DFT results

| crystal | space group | system | method | computed lowest direct band-gap energy E_dir [eV] |
|---|---|---|---|---|
| ScSbSeTe2 | C2/m, no. 12 | two-dimensional structure, layer count 1 | HISS+SOC | 1.860 |